Within r2SCAN+D3(BJ), monoclinic AlGaNb2O8 in Cm, monoclinic is found to have a mean electronic relative permittivity of 4.054 and a long-wavelength refractive index (mean over directions) of 2.013.

In the lab, ZnS (F-43m) shows an electronic permittivity of 5.1 (zinc blende) and a refractive index of 2.37 (sphalerite, at 589 nm, mineral). In the lab, ZnS (wurtzite, P63mc) shows a size of the birefringence of 0.004 (single crystal, at 1400 nm). Within PBEsol+U+D3(BJ)-ATM, cubic ZnS is found to have a mean electronic relative permittivity of 5.834, a long-wavelength refractive index (mean over directions) of 2.416 and a birefringence (extraordinary less ordinary index) of 0.000.